DFT results

α-Al2O3 in R-3c, Ca on Al's site / r2SCAN / nearest-neighbour Ca–O distance, charge state 0: 2.07 Å / off-center displacement of Ca (charge state 0): 0.31 Å / nearest-neighbour Ca–O distance, charge state -1: 2.08 Å / off-center displacement of Ca (charge state -1): 0.26 Å
α-quartz SiO2 in P3221, Ca on Si's site / HSE06 (remark: this charge state isn't settled) / nearest-neighbour Ca–O distance, charge state +4: 2.27 Å / off-center displacement of Ca (charge state +4): 2.39 Å / nearest-neighbour Ca–O distance, charge state +3: 2.09 Å / off-center displacement of Ca (charge state +3): 2.14 Å / nearest-neighbour Ca–O distance, charge state 0: 2.12 Å / off-center displacement of Ca (charge state 0): 1.51 Å
m-hafnium oxide, substitutional calcium impurity at the hafnium site (Ca_Hf) / r2SCAN / nearest-neighbour Ca–O distance, charge state 0: 2.20 Å / off-center displacement of Ca (charge state 0): 0.19 Å / nearest-neighbour Ca–O distance, charge state -1: 2.20 Å / off-center displacement of Ca (charge state -1): 0.06 Å
zinc orthostannate in P4₁22, substitutional calcium impurity at the zinc site (Ca_Zn), 4c Wyckoff site, 4 O neighbors, mean distance 1.99 Å / HSE06 (remark: this charge state isn't settled) / nearest-neighbour Ca–O distance, charge state 0: 2.15 Å / off-center displacement of Ca (charge state 0): 0.02 Å